First-principles data

Calculations on the In3Sc2Te6Y(10-1) surface [C2/m, no. 12] (terminated by 2 Te over Te) with r2SCAN+rVV10 yield an outer atoms move out from slab middle (Te) of 0.06 Å.